First-principles data

Q: What does DFT (r2SCAN) give for NbCuAl(110) surface (I4mm) (8.1-Å-thick slab)?
A: The mean NN distance is 2.543 angstrom, the slab thickness between the outermost nuclei is 6.299 angstrom and the minimum distance between any two atoms is 2.436 angstrom.

Q: What does DFT (PBEsol) give for AcCN2F(010) surface (P21/m) (8.2-Å-thick slab)?
A: The EA is 1.23 eV.

Q: What does HISS give for a sheet of ZrICl (C2/m) (2 layers)?
A: The theoretical VBM–CBM gap is 1.30 eV.

Task: estimate the OFR2 result for UO2 (Fm-3m) (remark: doubtful).
Answer: average DOS within approximately ±0.4 eV of the Fermi level 1.488 states/eV per atom and spin polarisation in the vicinity of the Fermi level 91.46 %

Q: What does DFT (PBEsol) give for the (010) surface of Mg3Ga2Al (Ibam) (7.1 Å film)?
A: The average DOS within approximately ±0.2 eV of the Fermi level is 0.428 states/eV per atom.

Task: estimate the PET-OMat-S (machine-learned potential) result for a neutral Sn interstitial in Sn8Si7C (Cm) (pure-element reservoirs, 48-atom supercell).
Answer: E_form 1.31 eV

Task: estimate the DFT (PBEsol) result for tetragonal SiS2 (I-42d).
Answer: ΔE_f -0.67 eV atom⁻¹
When SiS2 (Ibam) is measured, the formation enthalpy is -250.6 kJ/mol, or -0.8658 eV/atom (298 K).

Q: What does PET-OMAD-S (machine-learned potential) give for Mo4GaGeC2 (P-6m2)?
A: The min. optical phonon freq. at Γ (imag. as negative) is 79.05 cm⁻¹.

Task: estimate the r²SCAN+D4 result for a neutral Si monovacancy in Cs2ZnSi (Cmcm) (cell size N_atoms = 32).
Answer: theoretical E_gap (HOMO-LUMO) 0.083 eV

Task: estimate the HSE12 result for KFeAgF6 (C2).
Answer: theoretical VBM–CBM gap 3.68 eV

Task: estimate the DFT (r2SCAN) result for InAlB4N6 (P3m1).
Answer: ΔE_f -0.59 eV atom⁻¹

Task: estimate the r²SCAN+rVV10 result for a neutral Ni-on-Mn antisite in Ac2MnNiO6 (C2/m) (40-atom cell, from the pure elements).
Answer: E_form 3.68 eV